Computed values

r²SCAN+SOC predicts that monoclinic BaAlNbO₅ [No. 15] has an energy separation of the spin-split valence bands of 0.00 meV, a k-linear spin-splitting coefficient of the valence band of 0.00 eV Å, a spin-splitting energy ΔE (CB) of 0.00 meV and a spin-splitting parameter α of the conduction band of 0.00 eV Å.

r²SCAN predicts that Y6IrAg5 [Cmmm] has an imaginary part of the dielectric constant due to interband transitions at 0.5 eV of 73, an imaginary part of the dielectric constant due to interband transitions at 0.75 eV of 41, an imaginary part of the dielectric constant due to interband transitions at 1 eV of 20, an imaginary part of the dielectric constant due to interband transitions at 1.25 eV of 12, an imaginary part of the dielectric constant due to interband transitions at 1.5 eV of 8.8 and an imaginary part of the dielectric constant due to interband transitions at 2 eV of 8.1.

r²SCAN predicts that tetragonal Pt₁₂ZnSb₃ [No. 123] has an imaginary part of the dielectric constant due to interband transitions at 0.5 eV of 25, an imaginary part of the dielectric constant due to interband transitions at 0.75 eV of 24, an imaginary part of the dielectric constant due to interband transitions at 1 eV of 19, an imaginary part of the dielectric constant due to interband transitions at 1.25 eV of 20, an imaginary part of the dielectric constant due to interband transitions at 1.5 eV of 25 and an imaginary part of the dielectric constant due to interband transitions at 2 eV of 32.

r²SCAN predicts that orthorhombic Pm(SO₄)F [No. 62] has an atomic volume of 14 Å3/atom.

r²SCAN gives monoclinic CrFeCoNi [No. 6] a shortest Co–Co distance of 2.45 Å, a closest Cr–Co contact distance of 2.46 Å, a closest Fe–Co contact distance of 2.48 Å and a shortest Ni–Ni distance of 2.48 Å.

r²SCAN predicts that cubic Sc₂RhGa [No. 225] has an average Bader charge of Sc of 1.53 e, an average Bader charge of Rh of -1.92 e and an average Bader charge of Ga of -1.14 e.

r²SCAN predicts that cubic TiMnCo₄ [No. 216] has an incompressibility of 174 GPa.

r²SCAN predicts that orthorhombic KRhPu₂S₄ [No. 63] has a normalized first moment of the occupied Pu 5f projected density of states about E_F of -1.13 eV, a S 3p orbital occupancy per atom of 4.5 and a normalized first moment of the occupied S 3p projected density of states about E_F of -3.69 eV.

r²SCAN+rVV10 predicts that triclinic C₄H₃Cl₄O₄Rb [No. 2] has an electron effective mass m* of 9.40 mₑ.

r²SCAN predicts that tetragonal Ti₂Pt₂Zn [No. 127] has a Ti 3d orbital occupancy per atom of 2.9, a normalized first moment of the occupied Ti 3d projected density of states about E_F of -2.40 eV, a Pt 5d orbital occupancy per atom of 8.9, a normalized first moment of the occupied Pt 5d projected density of states about E_F of -4.30 eV, a Zn 3d orbital occupancy per atom of 10 and a normalized first moment of the occupied Zn 3d projected density of states about E_F of -7.23 eV.

r²SCAN predicts that orthorhombic KNa₂AuO₂ [No. 58] has a Na quadrupolar coupling magnitude of 6.81 MHz, a max. NQR freq. (Na) of 3.41 MHz, an EFG V_zz (O) of 10.8 ×10²¹ V/m², a η_Q(O) of 0.14, an O quadrupolar coupling magnitude of 6.70 MHz and a max. NQR freq. (O) of 2.00 MHz.

r²SCAN predicts that trigonal PdPtSb₂ [No. 164] has an atomic volume of 21 Å3/atom.